* In$_2$Cu$_2$RhNiZr$_2$ (P$\bar{4}$m2): DFT (r2SCAN) density of states at the Fermi level 0.62 per eV per atom
* InFe$_2$Sc$_6$ (Immm): DFT (r2SCAN) density of states at the Fermi level 0.82 per eV per atom
* Ga$_2$CoFe (P4/mmm): DFT (r2SCAN) density of states at the Fermi level 0.23 per eV per atom
* Al$_{20}$Cr$_2$Pr (Fd$\bar{3}$m): DFT (r2SCAN) density of states at the Fermi level 0.42 per eV per atom
* Ga$_2$La$_6$NF (Fm$\bar{3}$m): r²SCAN+rVV10 density of states at the Fermi level 0.58 per eV per atom
* Sn$_5$Rh$_3$Ho$_2$ (Cmc2$_1$): DFT (r2SCAN) density of states at the Fermi level 0.39 per eV per atom
* CrB-type PtZr: DFT (r2SCAN) density of states at the Fermi level 0.38 per eV per atom
* YCo5P3 (Cmcm): DFT (r2SCAN) density of states at the Fermi level 0.38 per eV per atom
* SnPd$_3$Ti (Cmcm): DFT (r2SCAN) density of states at the Fermi level 0.40 per eV per atom
* BaRb$_2$Cs$_3$Br$_6$ (C2/m): r²SCAN+rVV10 density of states at the Fermi level 0.36 per eV per atom
* Pt$_6$Rh$_5$W (Immm): DFT (r2SCAN) density of states at the Fermi level 1.18 per eV per atom
* Y6Co2Sb (Immm): DFT (r2SCAN) density of states at the Fermi level 0.55 per eV per atom
* Y$_5$P$_4$Se (Immm): DFT (r2SCAN) density of states at the Fermi level 0.18 per eV per atom
* Ag4Au (C2/m): DFT (r2SCAN) density of states at the Fermi level 0.25 per eV per atom
* Sc$_8$Si$_3$AsTe$_4$ (R$\bar{3}$m): DFT (r2SCAN) density of states at the Fermi level 0.21 per eV per atom
* PdPt$_2$Si (Cmcm): DFT (r2SCAN) density of states at the Fermi level 0.41 per eV per atom
* NdNi2Si2 (I4/mmm): DFT (r2SCAN) density of states at the Fermi level 0.61 per eV per atom
* Al$_2$MnV$_3$ (P4mm): DFT (r2SCAN) density of states at the Fermi level 0.37 per eV per atom
* NbCrGaC (P-3m1): DFT (r2SCAN) density of states at the Fermi level 0.38 per eV per atom
* Pt$_5$NiV$_2$ (Pbam): DFT (r2SCAN) density of states at the Fermi level 0.92 per eV per atom
* Sn$_4$Ag$_2$Ba$_3$ (C2/m): DFT (r2SCAN) density of states at the Fermi level 0.60 per eV per atom
* SnIn$_2$Au$_4$Sb (Fmmm): DFT (r2SCAN) density of states at the Fermi level 0.37 per eV per atom
* CaPt3Si2 (C2/m): DFT (r2SCAN) density of states at the Fermi level 0.34 per eV per atom
* AlRuZr (Cmcm): DFT (r2SCAN) density of states at the Fermi level 0.54 per eV per atom
* Mn$_3$Mo$_{13}$ (Amm2): DFT (r2SCAN) density of states at the Fermi level 0.68 per eV per atom
* CaCuSb (P63/mmc): DFT (r2SCAN) density of states at the Fermi level 0.024 per eV per atom
* NiTiAs$_2$ (Pnma): DFT (r2SCAN) density of states at the Fermi level 0.49 per eV per atom
* TaSrTeO$_6$ (P$\bar{3}$1c): DFT (r2SCAN) density of states at the Fermi level 0.40 per eV per atom
* Y2Ag3Al5 (Ibam): DFT (r2SCAN) density of states at the Fermi level 0.35 per eV per atom
* Sc$_3$SbS (C2/c): DFT (r2SCAN) density of states at the Fermi level 0.72 per eV per atom
* AuTaTiC (R3m): DFT (r2SCAN) density of states at the Fermi level 0.25 per eV per atom
* Zn$_8$Pt$_4$Ca (I4/mmm): DFT (r2SCAN) density of states at the Fermi level 0.33 per eV per atom